According to r²SCAN+U, WMn2CuO6 [P1] (remark: the magnetic order is undecided) has a largest atomic moment of 4.13 μB, a magnetisation of 0.00 T and a lead of parallel spins over the best other order of -52 meV per magnetic atom. According to r²SCAN+rVV10, AlVSeS3 [P-1] has a largest atomic moment of 1.41 μB and a magnetisation of 0.13 T. According to HSE, Ru2PbO6 [P-31m] has a largest atomic moment of 1.52 μB, a magnetisation of 0.00 T and a lead of parallel spins over the best other order of -181 meV per magnetic atom. At the r²SCAN level, AlLa2O4 [P21/c] (remark: the magnetic order is undecided) shows a largest atomic moment of 0.12 μB and a magnetisation of 0.11 T. At the r²SCAN level, Fe3ErN4 [I-42m] (remark: 4f moments left out) shows a largest atomic moment of 3.22 μB, a magnetisation of 0.16 T and a size of the spin polarisation at Fermi level of 64 %. At the r²SCAN+rVV10 level, TiCrZnSe3S [Cm] (remark: the magnetic order is undecided) shows a largest atomic moment of 2.89 μB, a magnetisation of 0.29 T and a lead of parallel spins over the best other order of 0.0 meV per magnetic atom. According to r²SCAN, Ti5Hf2 [R-3m] has a largest atomic moment of 1.10 μB, a magnetisation of 0.00 T, a size of the spin polarisation at Fermi level of 0.00 % and a lead of parallel spins over the best other order of -11.8 meV per magnetic atom. According to r²SCAN, CuGaO3 [Ibca] has a largest atomic moment of 0.97 μB, a magnetisation of 0.00 T and a lead of parallel spins over the best other order of -66 meV per magnetic atom. According to r²SCAN, MgHf3Mo [Pm-3m] has a largest atomic moment of 0.68 μB, a magnetisation of 0.07 T, a size of the spin polarisation at Fermi level of 12 % and a lead of parallel spins over the best other order of 5 meV per magnetic atom. According to r²SCAN+rVV10, CuAg2SbO4 [Cmmm] has a largest atomic moment of 0.31 μB, a magnetisation of 0.00 T, a size of the spin polarisation at Fermi level of 0.00 % and a lead of parallel spins over the best other order of -4 meV per magnetic atom. According to r²SCAN+rVV10, NiHfS3 [R-3] has a largest atomic moment of 1.35 μB, a magnetisation of 0.00 T and a lead of parallel spins over the best other order of -39 meV per magnetic atom. According to r²SCAN, Cu3ZrO5 [P-1] has a largest atomic moment of 0.63 μB, a magnetisation of 0.00 T and a lead of parallel spins over the best other order of -55 meV per magnetic atom.